DFT results

| compound | system | functional | remark | absolute height of the 1st of 3 peaks in the oxygen K-edge absorption spectrum [Mb] | O K-edge absorption cross section at the 2nd of 3 peaks [Mb] | oxygen K-edge X-ray absorption cross section at peak 3 of 3 [Mb] |
|---|---|---|---|---|---|---|
| amorphous In-Zn oxide (In:Zn = 2:1) | O atom (neighbours In at 2.08 Å (which has 6 O), In at 2.10 Å (5 O), In at 2.14 Å (5 O); 2.88 Å from the defect) at an O vacancy (charge 0; the missing O was bonded to 3 In; nearest metals In at 1.6 Å, In at 2.0 Å, In at 2.3 Å, In at 3.6 Å and In at 3.6 Å), 1 eV broadening, energy scale calibrated to ZnO's measured peak | LAK with a full core hole on r2SCAN geometries | not checked against measurements; a learned potential made the glass; it may ionize in a larger cell | 0.92 | 0.64 | 0.58 |